Task: estimate the r2SCAN meta-GGA result for a molecule of H2 occupying an interstice of a low-density amorphous InGaZnO4 network (mass density 4.75 g/cm³) (remark: a learned potential made the glass; not checked against measurements).
Answer: standard deviation over sites beside voids of the lowest single-hop barrier (charge 0, from H2 to one H on metal and a hydroxyl) 0.10 eV